First-principles data

At the r2SCAN level, the point defect Zn_{Al} (next to 4 Rh and 4 Ru) in Ru3RhAl4 in P4/mmm, No. 123 (site fraction 1/16) shows an a-axis length of 2.977 Å, a cell parameter along the c axis of 11.95 Å, a mean distance between the dopant and its 8 nearest neighbours of 2.591 Å and a relative change in volume per atom of 0.047 %.
At the r2SCAN level, the point defect Co_{Fe} in FeAlGe in P42/mmc, No. 131 (site fraction 1/8) shows an a-axis length of 4.019 Å, a cell parameter along the c axis of 5.353 Å, a mean distance between the dopant and its 10 nearest neighbours of 2.467 Å and a relative change in volume per atom of -0.019 %.
According to r2SCAN, the point defect Ca_{Pd} (site 2 of 2) in TiAl3-type Pd3In in I4/mmm, No. 139 (site fraction 1/24) has an a-axis length of 4.109 Å, a cell parameter along the c axis of 7.729 Å, a mean distance between the dopant and its 12 nearest neighbours of 2.904 Å and a relative change in volume per atom of 2.094 %.
At the r2SCAN+D3(BJ) level, the point defect Cl_{S} (site 3 of 3) in Ti2Pt2S3Se5 in Pm, No. 6 (with 16.7% chlorine) shows an a-axis length of 6.195 Å, a b-axis length of 3.574 Å, a cell parameter along the c axis of 11.31 Å, a mean distance between the dopant and its 3 nearest neighbours of 2.543 Å and a relative change in volume per atom of 0.188 %.
According to r2SCAN, the point defect Zr_{Ti} in L12 TiPt3 in Pm-3m, No. 221 (site fraction 1/8) has an a-axis length of 3.934 Å, a mean distance between the dopant and its 12 nearest neighbours of 2.818 Å and a relative change in volume per atom of 1.035 %.
At the r2SCAN+rVV10 level, the point defect Se_{Te} (site 3 of 4) in GeBi4Te7 in P-3m1, No. 164 (with 3.57% selenium) shows an a-axis length of 4.348 Å, a cell parameter along the c axis of 24.39 Å, a mean distance between the dopant and its 3 nearest neighbours of 2.881 Å and a relative change in volume per atom of -0.531 %.
At the r2SCAN level, the point defect Al_{Ga} in Ga2SSe2 in I41md, No. 109 (site fraction 1/12) shows an a-axis length of 7.008 Å, a cell parameter along the c axis of 11.26 Å, a mean distance between the dopant and its 4 nearest neighbours of 2.380 Å and a relative change in volume per atom of -0.081 %.
According to r2SCAN, Cd3ZnO4 in Pmn21, No. 31 has an a-axis length of 7.053 Å, a b-axis length of 6.116 Å and a cell parameter along the c axis of 5.570 Å.
According to r2SCAN, the point defect Mg_{Cu} in FrCu3S2 in P-3m1, No. 164 (site fraction 1/18) has an a-axis length of 5.363 Å, a cell parameter along the c axis of 6.949 Å, a mean distance between the dopant and its 2 nearest neighbours of 2.422 Å and a relative change in volume per atom of 1.024 %.
At the r2SCAN level, the point defect Bi_{Sb} in Ga5AlAs5Sb in Cm, No. 8 (site fraction 1/4) shows an a-axis length of 7.042 Å, a b-axis length of 12.22 Å, a cell parameter along the c axis of 7.045 Å, a mean distance between the dopant and its 4 nearest neighbours of 2.663 Å and a relative change in volume per atom of 0.392 %.
According to PBEsol, a (001) film of BaAuGa2 (about 14 Å thick (on the ordered crystal's own axes)) has an a-axis length of 4.353 Å, a b-axis length of 12.19 Å, a mean nearest-neighbour (NN) spacing of 2.789 Å and a separation of the outermost nuclei along the surface normal of 12.93 Å.
According to r2SCAN, CoPdNi3 in R3m, No. 160 has an a-axis length of 2.550 Å, a cell parameter along the c axis of 30.91 Å, a ρ_calc of 9.770 g/cm3, a mean nearest-neighbour (NN) spacing of 2.470 Å and a minimum nearest-neighbour distance of 2.444 Å.
According to r2SCAN, the point defect S_{O} (site 3 of 4) in Ba2WO5 in Pnma, No. 62 (site fraction 1/20) has an a-axis length of 7.466 Å, a b-axis length of 5.792 Å, a cell parameter along the c axis of 11.90 Å, an average distance from the impurity site to its closest neighbour of 2.409 Å and a relative change in volume per atom of 4.829 %.
At the PBEsol level, Co substituting for Ni (site 4 of 6) in Mn4FeNi15 in P4/mmm (6.67% Co) shows an a-axis length of 3.492 Å, a cell parameter along the c axis of 17.56 Å, a mean distance between the dopant and its 12 nearest neighbours of 2.470 Å and a relative change in volume per atom of -0.340 %.
At the r2SCAN level, the point defect Si_{As} (next to 3 B and 1 In) in InB5P3As3 in Cm, No. 8 (site fraction 1/9) shows an a-axis length of 11.46 Å, a b-axis length of 3.350 Å, a cell parameter along the c axis of 9.999 Å, a mean distance between the dopant and its 4 nearest neighbours of 2.181 Å and a relative change in volume per atom of -0.708 %.
According to PBEsol, GeSi3 in Pm, No. 6 has an a-axis length of 6.693 Å, a b-axis length of 3.867 Å and a cell parameter along the c axis of 12.77 Å.